First-principles data

| crystal | system | theory | remark | WF [eV] |
|---|---|---|---|---|
| TaS$_2$ | 2D sheet | DFT-PBE | - | 5.0 |
| WReS2Te2 | sheet | DFT-PBE | doubtful | 3.6 |
| HfSTe | 2D sheet, +0.5% biaxial strain in its plane | DFT-PBEsol | - | 4.7 |
| TaSnTe$_4$ | 2D sheet, +3% biaxial strain in its plane | DFT-PBEsol | - | 5.1 |
| ZrSnSe4 | sheet | DFT-PBEsol | - | 5.9 |
| WMoTe$_4$ | 2D sheet, +1.5% biaxial strain in its plane | DFT-PBE | - | 4.5 |
| CdO | 2D sheet | DFT-PBE | - | 4.3 |
| Ti2SSe3 | sheet | r2SCAN+rVV10 | - | 5.5 |
| LuLaTe6 | sheet, +0.75% biaxial strain in its plane | vdW-DF-C09 | - | 5.3 |
| NbW3S8 | sheet | DFT-PBE | - | 5.8 |
| HfZrSe$_{10}$ | 2D sheet, -0.5% biaxial strain in its plane | DFT-PBEsol | - | 4.9 |
| RuCrCl$_6$ | 2D sheet | DFT-HSE06 | doubtful | 6.3 |
| V$_3$SnS$_8$ | 2D sheet | optB86b-vdW | - | 5.8 |
| TiSnS2Se2 | sheet, on the lattice of HfSnS2Se2 | DFT-PBEsol | doubtful | 6.1 |
| HfSnS2Se2 | sheet, +1.5% uniaxial strain in its plane, at right angles to a shortest lattice vector | PBE+SOC | doubtful | 5.8 |
| NbWS$_4$ | 2D sheet, +2% uniaxial strain in its plane, at right angles to a shortest lattice vector | DFT-PBEsol | - | 6.0 |
| Hf$_2$Te$_3$Se | 2D sheet | DFT-r2SCAN | - | 4.8 |
| SnReS2Se2 | sheet | DFT-PBE | - | 5.3 |
| NbSe$_2$ | 2D sheet, -0.75% biaxial strain in its plane | DFT (LDA) | - | 5.9 |
| TaWS$_4$ | 2D sheet | DFT-PBE | - | 5.8 |
| TiMoS2Se2 | sheet | DFT-PBEsol | - | 5.2 |
| GeSSe | sheet | DFT (LDA) | doubtful | 6.0 |
| C | sheet | DFT-PBEsol | doubtful | 4.3 |
| VOBr | 2D sheet, +4% biaxial strain in its plane | DFT-PBEsol | - | 5.2 |
| TaSnS$_4$ | 2D sheet, +2% biaxial strain in its plane | DFT-PBEsol | - | 5.6 |
| SnSeTe | sheet | DFT-PBEsol | doubtful | 5.0 |
| FeS | 2D sheet, -1.5% uniaxial strain in its plane, at right angles to a shortest lattice vector | DFT-PBEsol | - | 4.9 |
| MoS$_2$ | 2D sheet | rSCAN | - | 6.1 |
| CdNiTiTe4 | sheet, +1.5% biaxial strain in its plane | DFT-PBEsol | doubtful | 4.7 |
| HfTaSe$_4$ | 2D sheet | DFT-PBE | - | 4.8 |
| MoSnSe$_4$ | 2D sheet | DFT-PBE | - | 5.3 |
| Ga2Se2Te | sheet | DFT-PBEsol | doubtful | 5.4 |